{"compound": "strontium lanthanum tantalum nitride Sr2LaTaN4", "space_group": "Pmn2_1, orthorhombic", "method": "r2SCAN", "K_0 [GPa]": 85}